- trirutile NiSb2O6: r²SCAN+U shifted to the HSE06 gap refractive index at 589 nm (across c) 2.01, refractive index at 589 nm (along c) 2.10
- orthorhombic EuCO3 [Pnma]: r²SCAN elastic constant (C11) 76.4 GPa, elastic constant (C12) 36.5 GPa, elastic constant (C13) 46.7 GPa, elastic constant (C22) 156 GPa, elastic constant (C23) 59.9 GPa, elastic constant (C33) 112 GPa
- orthorhombic CoGaAl intermetallic [Pnma]: r²SCAN interband ε2 (3 eV) 12, interband ε2 (5 eV) 12
- orthorhombic SrCaAuN (strontium calcium gold nitride) [Cmcm]: r²SCAN shear modulus 32.9 GPa, Young's modulus 82.7 GPa, Poisson ratio 0.26, density 6.49 g/cm³, hydrostatic bulk modulus 56.4 GPa, universal anisotropy index 0.18
- Co2Zn3Si [Fd-3m]: r²SCAN quadrupole coupling size (Zn) 19.9 MHz, highest NQR line (Zn) 5.70 MHz, field gradient Vzz (Si) -5.01 ×10²¹ V/m², field gradient's asymmetry (Si) 0.00
- LaMn2P2 [I4/mmm]: r²SCAN bulk modulus 79 GPa
- monoclinic C9H11NO5S [P2_1]: HSE calculated band gap 5.42 eV
- tetragonal LaCoPN [P4/nmm]: r²SCAN permittivity at 633 nm (ε1) 7.8, permittivity at 633 nm (ε2) 4.0
- orthorhombic Y2CuSb (yttrium copper antimonide) [Amm2]: r²SCAN states at the Fermi level per eV per atom of its element (Y 4d) 0.72, states at the Fermi level per eV per atom of its element (Cu 3d) 0.090, states at the Fermi level per eV per atom of its element (Sb 5s) 0.005, states at the Fermi level per eV per atom of its element (Sb 5p) 0.073
- Y2O2(CO3) [C2/c]: r²SCAN with spin–orbit coupling valence spin splitting 0.00 meV, valence spin splitting coefficient α 0.00 eV Å, conduction spin splitting 0.00 meV, conduction spin splitting coefficient α 0.00 eV Å
- tetragonal AgCuOTe [P4/nmm]: r²SCAN states at the Fermi level 0.35 per eV per atom
- rhombohedral Y5Ni19 intermetallic [R-3m]: r²SCAN magnetisation 0.20 T, spin polarisation at Fermi level -36 %
- trigonal KCuFe2Cl8 (potassium copper iron chloride) [P-3]: r²SCAN+U+rVV10 shifted to the HSE06 gap refractive index at 589 nm (across c) 3.47, refractive index at 589 nm (along c) 2.75
- YAu2 [Cmcm]: r²SCAN mean Bader basin volume (Y) 14.8 Å³, mean Bader basin volume (Au) 24.5 Å³
- Cs3Pb4F12 [Im-3m]: r²SCAN reflectance (450 nm) 5 %, reflectance (550 nm) 4 %, reflectance (633 nm) 2 %, reflectance (650 nm) 2 %
- tetragonal SrNp2N4 (strontium neptunium nitride) [I4_1/amd]: r²SCAN nearest neighbours (Np–N) 2.02 Å, nearest neighbours (Sr–N) 2.55 Å
- Sr3Pt8Bi [R3m]: r²SCAN plasma frequency 3.20 eV, rms Fermi velocity 3.88 ×10⁵ m/s, resistivity times mean free path 19.8 ×10⁻¹⁶ Ω m², lowest plasma frequency 2.79 eV, highest plasma frequency 3.39 eV, resistivity times mean free path along best axis 18.3 ×10⁻¹⁶ Ω m²
- tetragonal ZrV intermetallic [P4/nmm]: r²SCAN unscreened plasma energy of free electrons 3.30 eV, least unscreened plasma energy over polarisations 3.09 eV, lowest plasmon 9.57 eV, sunlight absorbed by an opaque piece 43 %, daylight through a 10 nm film 20 %, width of hyperbolic range 0.00 eV
- Ba2AgAu6Si [R-3m]: r²SCAN bulk modulus 71 GPa
- orthorhombic AgHg2O2(NO3) [Pnma]: r²SCAN+rVV10 shifted to the HSE06 gap refractive index at long wavelengths 2.14, electronic permittivity 4.57, refractive index at 589 nm 2.28, birefringence at long wavelengths 0.235, birefringence at 589 nm 0.195, onset of direct absorption at 1 per μm 2.24 eV
- monoclinic Li2TlBi3S6 (lithium thallium bismuth sulfide) [C2/m]: r²SCAN mean Bader charge (Li) 0.91 e, mean Bader charge (Tl) 0.60 e, mean Bader charge (Bi) 1.34 e, mean Bader charge (S) -1.07 e
- alpha-C2SH (Ca2SiO3(OH)2): r²SCAN shifted to the HSE06 gap onset of direct absorption at 1 per μm 6.84 eV, calculated onset above band gap 0.34 eV, onset of direct absorption at 10 per μm 7.89 eV, direct absorption at 589 nm 0.00 per μm, efficiency of an ideal solar cell 0.5 μm thick by direct absorption 0.0 %
- monoclinic Sr2Pt6GaGe (strontium platinum gallium germanide) [C2/m]: r²SCAN quadrupole coupling size (Ga) 47.6 MHz, highest NQR line (Ga) 23.9 MHz, field gradient Vzz (Ge) -9.86 ×10²¹ V/m², field gradient's asymmetry (Ge) 0.00, quadrupole coupling size (Ge) 46.7 MHz, highest NQR line (Ge) 7.79 MHz
- Ho2SiO4Se [Pbcm]: r²SCAN nearest neighbours (Si–O) 1.63 Å, nearest neighbours (Ho–O) 2.32 Å, nearest neighbours (Ho–Se) 2.86 Å